DFT results

* KLi2F3 [#139], (100) facet, 7.5 Å thick film: N12-SX theoretical E_g 7.57 eV
* Ca6SeTe5 [C2/m], (010) surface, 6.6 Å film: HISS theoretical E_g 1.95 eV
* In2Sn2BiSb [#115]: HSEsol theoretical E_g 0.00 eV
* HfTiNbSn, (110)-oriented slab, approximately 12 Å thick: hybrid DFT (HSE06) theoretical E_g 0.00 eV
* Pd2AgGa [#123]: HSE12s theoretical E_g 0.00 eV
* SrNiGe2 [#166], (11-20) facet, 8.0 Å thick film: hybrid DFT (HSE06) theoretical E_g 0.00 eV
* GeBiSbTe4 [Pm], sheet, 2 layers: rev-vdW-DF2 theoretical E_g 0.00 eV [observed: bulk GeBiSbTe4 (trigonal, R-3m): band gap 0.2 eV]
* Y2SnC [#194], (11-20) facet, 5.4 Å thick film: hybrid DFT (HSE06) theoretical E_g 0.00 eV